| crystal | functional | remark | nearest Si neighbor distance at the minimum-energy binding site [Å] | z_ad − z_top(clean) at the lowest-energy site [Å] | absolute Hirshfeld spin moment of the adatom at its most stable site [μB] |
|---|---|---|---|---|---|
| adsorbed Ni monomer on fully F-capped Si(111) (one F per topmost Si) | r²SCAN+rVV10 | it lies within the top layers, so is no ordinary adatom; an idealized termination | 2.29 | -2.13 | 0.00 |